Crystal & Symmetry & Functional & Density of states within about 0.2 eV of the Fermi level [states/eV per atom] \\
\hline
hexagonal ScBr$_2$I & P6$_3$/mmc & HSE & 0.488 \\